DFT results

| Compound | Symmetry | Theory | Result | experiment |
|---|---|---|---|---|
| ZrSiBr2F6 | No. 113 | r2SCAN | ρ 2.49 g cm⁻³; energy above the convex hull of competing phases 47 meV per atom; cohesion energy 4.86 eV atom⁻¹ | - |
| Ti4AlC3 | No. 194 | r2SCAN | ρ 4.38 g cm⁻³; energy above the convex hull of competing phases -2 meV per atom; cohesion energy 6.56 eV atom⁻¹; DOS(E_F) 0.23 per eV per atom | - |
| Ba2SrLa5Ir2Ga10 | No. 166 | r²SCAN+rVV10 | ρ 6.38 g cm⁻³; energy above the convex hull of competing phases 44 meV per atom; cohesion energy 4.34 eV atom⁻¹; DOS(E_F) 0.55 per eV per atom | - |
| BiNbO4 | No. 9 | r2SCAN | ρ 7.18 g cm⁻³; energy above the convex hull of competing phases 14 meV per atom; cohesion energy 5.64 eV atom⁻¹ | BiNbO4 (phase not stated): density = 7.297 g/cm³ (from XRD lattice parameters) |
| BeGa2Se4 | No. 82 | r²SCAN+rVV10 | ρ 4.99 g cm⁻³; energy above the convex hull of competing phases -10 meV per atom; cohesion energy 3.73 eV atom⁻¹ | - |
| Sr16Co7PdMo8O48 | No. 2 | r²SCAN+U | ρ 5.74 g cm⁻³; energy above the convex hull of competing phases 19 meV per atom | - |
| KPt4Zn2 | P4/mmm | r2SCAN | ρ 11.52 g cm⁻³; energy above the convex hull of competing phases 206 meV per atom; cohesion energy 4.08 eV atom⁻¹; DOS(E_F) 0.41 per eV per atom | - |
| TiNiAu | P4/nmm | vdW-DF-cx | ρ 11.73 g cm⁻³; energy above the convex hull of competing phases 13 meV per atom; DOS(E_F) 0.43 per eV per atom | - |
| TaNi5Bi2 | No. 139 | r²SCAN+rVV10 | ρ 11.36 g cm⁻³; cohesion energy 4.82 eV atom⁻¹; DOS(E_F) 0.594 per eV per atom | - |
| CsSnBr3 | No. 62 | r²SCAN+rVV10 | ρ 4.58 g cm⁻³; cohesion energy 3.10 eV atom⁻¹ | - |
| CaB2C2 | No. 127 | HSE06 | ρ 2.66 g cm⁻³; energy above the convex hull of competing phases 25 meV per atom | - |
| Zr5W2Ge2C6 | P63/mmc | r2SCAN | ρ 8.44 g cm⁻³; energy above the convex hull of competing phases 92 meV per atom; cohesion energy 7.13 eV atom⁻¹; DOS(E_F) 0.44 per eV per atom | - |